Cu2Pd3O8 (C2/m) was studied in r²SCAN, where its formation enthalpy equals -0.52 eV per atom.
Within r²SCAN, RbCoPaS3 (Cmcm) is found to have a formation enthalpy of -1.50 eV per atom.
SmCoSi2 (Cmcm, #63) was studied in r²SCAN, where its formation enthalpy equals -0.74 eV per atom.
CrO(AsO4) (P21/c, #14) was studied in r2SCAN+U+rVV10, where its formation enthalpy equals -1.51 eV per atom.
Y3Zn3Ge2 (Cmcm) was studied in r²SCAN, where its formation enthalpy equals -0.66 eV per atom.
Within r²SCAN, ScHfPdPt (F-43m, #216) is found to have a formation enthalpy of -0.98 eV per atom.
Within r²SCAN, BaCu4P2 (Cmmm, #65) is found to have a formation enthalpy of -0.49 eV per atom.
Within r²SCAN, Y2TaPt9 (P4/mmm, #123) is found to have a formation enthalpy of -0.98 eV per atom.
C15H18NOP (P21, #4) was studied in r2SCAN+rVV10, where its formation enthalpy equals -0.08 eV per atom.
Within r2SCAN+rVV10, ordered PdTe0.5Se1.5 (C2/m, #12) is found to have a formation enthalpy of -0.32 eV per atom.
Within r²SCAN, Ir3PdGe4 (Pm, #6) is found to have a formation enthalpy of -0.39 eV per atom.
LaRhTe (P3m1) was studied in r²SCAN, where its formation enthalpy equals -1.28 eV per atom.